Calculated properties

When the (110) surface of NaSi2N3 in Cmc21 (4.8 Å film) is calculated with HSE06@PBE, the electron affinity is 1.2 eV.

We ran optB88-vdW on a (11$\bar{2}$0) slab of zinc silicon nitride in P3m1, trigonal (7.6 Å film) and found that its electron affinity is 4.4 eV.

When a (0001)-oriented film of carbon dioxide (about 8 Å thick, with S for the outermost O) is calculated with DFT (PBEsol) (remark: doubtful), the electron affinity is 3.6 eV.

We ran DFT (PBE) on a (100) slab of InAlN$_{2}$ in Pna2$_{1}$, orthorhombic (11.5 Å film) and found that its electron affinity is 4.3 eV.

We ran DFT (r2SCAN) on the (0001) surface of SnO2 in P3121 (8.3 Å film) and found that its electron affinity is 5.5 eV. In the lab, SnO2 (P42/mnm) shows an electron affinity of 4.3 eV.

We ran PBE+D3 on a (110) slab of SnGeO$_{4}$ in I4$_{1}$md, tetragonal (4.7 Å film) and found that its electron affinity is 6.4 eV.

We ran HSE06@PBE on a (100) slab of rutile-type zirconia in P4$_{2}$/mnm, tetragonal (7.4 Å film) and found that its electron affinity is 3.2 eV. In the lab, ZrO2 (phase not stated) shows an electron affinity of 2.07 eV.

We ran HSE06@PBE on a (010) slab of SnSiO$_{4}$ in Cmmm, orthorhombic (6.5 Å film) and found that its electron affinity is 5.7 eV.

We ran DFT (LDA) on a 2D form of r-boron nitride (2 layers) (remark: doubtful) and found that its electron affinity is 1.7 eV. Experimentally, BN (cubic, F-43m) has an electron affinity of -0.3 eV.

When a 2D form of B$_{2}$CSe is calculated with HSE06@PBE (remark: doubtful), the electron affinity is 2.8 eV.

When a 2D form of ZrSSe in C2/m, monoclinic (1 layer) is calculated with LAK, the electron affinity is 5.2 eV.

When a (110) slab of HfTiNi$_{2}$Sn$_{2}$ in Pmn2$_{1}$, orthorhombic (3.8 Å film) is calculated with DFT (r2SCAN), the electron affinity is 4.1 eV.

When a (100) slab of GeSiO$_{4}$ in Cmmm, orthorhombic (9.2 Å film) is calculated with rSCAN, the electron affinity is 5.3 eV.

When a 2D form of LiPO$_{2}$H$_{2}$ in C2/m, monoclinic (1 layer) is calculated with HSE06@PBE, the electron affinity is 0.7 eV.

We ran PBEsol+D3 on a sheet of Ga2TeSe in R3m (4 layers) (remark: doubtful) and found that its electron affinity is 5.1 eV.

We ran DFT (PBE) on a (0001) slab of InGaO$_{3}$ in R$\bar{3}$, rhombohedral (19.1 Å film) and found that its electron affinity is 4.6 eV.